{"formula": "Hf₂ZnC", "sg": "P6₃/mmc", "case": "(10-10) facet, 5.6 Å film", "xc": "DFT (PBEsol)", "density of states within about 0.2 eV of the Fermi level [states/eV per atom]": 0.808}
{"formula": "tetragonal GeP", "case": "(110) facet, 12.5 Å film", "xc": "r2SCAN+D3(BJ)", "density of states within about 0.2 eV of the Fermi level [states/eV per atom]": 0.327}
{"formula": "LaCo₂Zn₅", "sg": "Immm", "case": "(010) facet, 3.6 Å film", "xc": "r2SCAN+rVV10", "remark": "doubtful", "density of states within about 0.2 eV of the Fermi level [states/eV per atom]": 0.684}
{"formula": "FeIr₂Ni₈", "sg": "C2/m", "case": "(100) facet, 12.3 Å film", "xc": "DFT (PBEsol)", "density of states within about 0.2 eV of the Fermi level [states/eV per atom]": 1.312, "spin polarisation near the Fermi level [%]": -27.95, "largest spin moment on one atom [μB]": 2.836}
{"formula": "Pt₂NiCu₃", "sg": "C2/m", "case": "(100) facet, 3.9 Å film", "xc": "DFT (PBEsol)", "density of states within about 0.2 eV of the Fermi level [states/eV per atom]": 1.124}
{"formula": "SnAs", "sg": "I4mm", "xc": "r2SCAN meta-GGA", "density of states within about 0.2 eV of the Fermi level [states/eV per atom]": 0.248, "mean Fermi velocity [10⁵ m/s]": 14.09}
{"formula": "Mo₄Cr", "sg": "I4/m", "case": "(110) facet, 4.9 Å film", "xc": "r2SCAN+rVV10", "density of states within about 0.2 eV of the Fermi level [states/eV per atom]": 0.931}
{"formula": "CaZn₂AlSi", "sg": "I-4m2", "case": "(100) facet, 10.0 Å film", "xc": "r2SCAN meta-GGA", "density of states within about 0.2 eV of the Fermi level [states/eV per atom]": 0.341}
{"formula": "PdNi₃", "sg": "P4/mmm", "case": "(110) facet, 3.6 Å film", "xc": "DFT (PBEsol)", "density of states within about 0.2 eV of the Fermi level [states/eV per atom]": 1.799, "spin polarisation near the Fermi level [%]": -75.89, "largest spin moment on one atom [μB]": 0.769}
{"formula": "Ni₂In₃", "sg": "P-3m1", "case": "(11-20) facet, 8.7 Å film", "xc": "HISS", "density of states within about 0.2 eV of the Fermi level [states/eV per atom]": 0.344}
{"formula": "Pt₄Pd₄Bi", "sg": "I4/mmm", "case": "(110) facet, 12.0 Å film", "xc": "HISS", "density of states within about 0.2 eV of the Fermi level [states/eV per atom]": 0.562}
{"formula": "BaMg₂Ga₆", "sg": "Immm", "case": "(100) facet, 8.6 Å film", "xc": "AM05", "remark": "doubtful", "density of states within about 0.2 eV of the Fermi level [states/eV per atom]": 0.346}
{"formula": "La₂Fe₂Al₂C", "sg": "C2/m", "xc": "HSE06 hybrid DFT", "density of states within about 0.2 eV of the Fermi level [states/eV per atom]": 0.381}
{"formula": "Cu2GeTe3", "sg": "Imm2", "xc": "HSE06 hybrid DFT", "density of states within about 0.2 eV of the Fermi level [states/eV per atom]": 0.075}
{"formula": "Ti4TaAl5", "sg": "P4/mmm", "xc": "EV93", "density of states within about 0.2 eV of the Fermi level [states/eV per atom]": 0.809}
{"formula": "LaPtInGa₂", "sg": "P4/nmm", "case": "(100) facet, 4.4 Å film", "xc": "r2SCAN+D3(BJ)", "density of states within about 0.2 eV of the Fermi level [states/eV per atom]": 0.430}
{"formula": "Z-phase TaCrN", "xc": "r2SCAN meta-GGA", "density of states within about 0.2 eV of the Fermi level [states/eV per atom]": 0.346}
{"formula": "Ti₂TaZn", "sg": "P4/mmm", "case": "(110) facet, 9.1 Å film", "xc": "DFT (PBEsol)", "remark": "doubtful: the cells may differ in a second way, such as a distortion that only some of them made, so their differences needn't come from the stated change", "density of states within about 0.2 eV of the Fermi level [states/eV per atom]": 1.377}
{"formula": "Ta₄VMo", "case": "(110) film, about 9 Å thick", "xc": "r2SCAN meta-GGA", "density of states within about 0.2 eV of the Fermi level [states/eV per atom]": 1.001}
{"formula": "BaRh2Ge2", "sg": "I4/mmm", "case": "(101) surface, 11.8 Å film", "xc": "BEEF-vdW", "density of states within about 0.2 eV of the Fermi level [states/eV per atom]": 0.607}
{"formula": "Y₄SiGeS₂", "sg": "I-4m2", "case": "(100) facet, 14.1 Å film", "xc": "HSE06 hybrid DFT", "density of states within about 0.2 eV of the Fermi level [states/eV per atom]": 0.143}
{"formula": "FeCoNi3", "sg": "R3m", "case": "(11-20) surface, 7.4 Å film", "xc": "DFT (PBEsol)", "density of states within about 0.2 eV of the Fermi level [states/eV per atom]": 1.188, "spin polarisation near the Fermi level [%]": -71.14, "largest spin moment on one atom [μB]": 2.932}
{"formula": "Zr₂Ti₂CrN₅", "sg": "I4/mmm", "case": "(110) facet, 8.7 Å film", "xc": "DFT (PBEsol)", "density of states within about 0.2 eV of the Fermi level [states/eV per atom]": 0.395, "spin polarisation near the Fermi level [%]": -4.92, "largest spin moment on one atom [μB]": 2.822}
{"formula": "IrBi2", "sg": "C2/m", "case": "(110) surface, 7.8 Å film", "xc": "HISS", "density of states within about 0.2 eV of the Fermi level [states/eV per atom]": 0.427}